## WTaCSi [R3m]
PBEsol results
formation energy: -0.2 eV atom⁻¹

## μ-Nb6Fe7 [R-3m], under biaxial strain of +2% in the (0001) plane
MEAM (force field) results
volume per atom: 15 Å³ per atom

## Se3Cl2 [P2_1/c]
HSE06@PBE results
calculated band gap Eg: 2.4 eV

## TaCr4CN4 [P3m1], on the lattice of TaNb4CN4
revPBE results
density of states within about 0.2 eV of the Fermi energy: 0.471 states/eV per atom
spin polarisation of the electronic states near the Fermi level: 26.55 %
maximum spin magnetic moment on a single atom: 2.872 μ_B